Simulation summary

* rutile VO2 (001), d_slab = 5.7 Å: r²SCAN (remark: doubtful: it includes the strain energy of another functional's geometry) surface energy σ 1.3 J m⁻²
* IrPtCoAl3 (110) in P4mm, d_slab = 4.1 Å: PET-OMat-S (machine-learned potential) surface energy σ 1.8 J m⁻²
* IrCo3Ni2 (10-10) in P-3m1, d_slab = 8.8 Å: GGA-PBEsol surface energy σ 2.6 J m⁻²
* HfTiN2 in Pmmn, (010) surface, 4.4 Å film: r²SCAN+rVV10 (remark: doubtful: it includes the strain energy of another functional's geometry) surface energy σ 1.9 J m⁻²
* KIn4 (100) in I4/mmm, d_slab = 9.9 Å: GGA-PBE surface energy σ 0.4 J m⁻²
* BaN2 in C2/c, (010) surface, 6.5 Å film: GGA-PBE (remark: doubtful: it includes the strain energy of another functional's geometry) surface energy σ 0.5 J m⁻²
* Na2TaNbO6 (11-20) in R-3, d_slab = 8.3 Å: GGA-PBE surface energy σ 1.0 J m⁻²
* eta-MgZn2 (10-10) in P6_3/mmc, d_slab = 8.9 Å: DFT-LDA (remark: doubtful: it includes the strain energy of another functional's geometry) surface energy σ 1.4 J m⁻²
* Co2Pd (110) in I4/mmm, d_slab = 3.7 Å: PET-OMat-S (machine-learned potential) surface energy σ 1.9 J m⁻²
* hcp Ag (10-10), d_slab = 7.5 Å: EAM (force field) surface energy σ 0.7 J m⁻² [experimental value: Ag (Fm-3m): mean surface energy = 1.14 J/m²]
* AlBN2 (11-20) in R3m, d_slab = 5.7 Å: GGA-PBEsol surface energy σ 1.0 J m⁻²
* NdNi2Si2 in I4/mmm, (100) surface, 4.0 Å film: PET-OMat-S (machine-learned potential) surface energy σ 1.5 J m⁻²